Crystal & System & Functional & Transition level ε(0/-2) measured from the VBM [eV] & Transition level ε(0/-2) measured down from the CBM [eV] \\
\hline
t-hafnium dioxide & tin-on-hafnium substitution & DD-RSH-CAM & 5.09 & 2.23 \\